DFT results

Compound & Space group & Theory & Intrinsic resistivity at 300 K [micro-ohm cm] \\
\hline
ZnZr$_3$ & Pm$\bar{3}$n & DFT (PBEsol) & 38.9 \\
Ga$_2$InTi$_3$ & P4/mmm & DFT (PBEsol) & 17.2 \\